| Formula | Space group | Theory | Energy difference ΔE with respect to the R-3m phase [meV atom⁻¹] |
|---|---|---|---|
| lithium gallate | P4/mmm | LDA | 144.4 |